Task: estimate the rVV10 result for La5 Si3 in I4/mcm.
Answer: spin moment of La 0.00 μB